Computed values

Formula; Space group; Theory; Remark; net magnetization [μB per atom]
YCoC2; Amm2; r²SCAN; -; 0.00
Ti₃CuO; Cmcm, #63; r²SCAN; -; 0.00
Y₂GeAs; R-3m, #166; r²SCAN+rVV10; -; 0.00
MgNiF₆; Fm-3m, #225; r²SCAN; -; 0.00
AgPtPS2; Cmc21; HSE06+D3; -; 0.00
DySbTe₃; R3m, #160; HSE06+D3; 4f moments left out; 0.00
Sm3CuSiS7; P63; r²SCAN+rVV10; 4f moments left out; 0.00
LaCrOTe2; Pnma; r²SCAN; -; 0.00
Co6InGa5; P-3m1; r²SCAN; -; 0.00
Y3Cu2Ge4; C2/m; r²SCAN; -; 0.00
Ti₆Ga₂C; P-3m1, #164; r²SCAN; -; 0.00
Hf₃Co₄Si₄; Immm, #71; r²SCAN; -; 0.17
Co₂PdTe₆; P-31m, #162; r²SCAN+rVV10; -; 0.00
Ni5Ge3; C2/c; GGA-PBEsol; -; 0.00
V₃Mn₃Si₂; R32, #155; r²SCAN; -; 0.32
Ca3(BO3)2; R-3c; r²SCAN; -; 0.00